Crystal & Space group & Method & Energy of mixing from Ga3AlSb4 and In3AlSb4 in the Cm structure [meV/atom] \\
\hline
AlGaIn2Sb4 & Cm & DFT-LDA & 3.667 \\